Q: What does LDA give for Ni2PtMn (Pmm2) (ε_biax = +2% in the (001) plane)?
A: The density of states within about 0.2 eV of the Fermi level is 1.140 states/eV per atom, the mean Fermi velocity is 2.326 10⁵ m/s, the spin polarisation near the Fermi level is -13.38 % and the largest spin moment on one atom is 3.347 μB.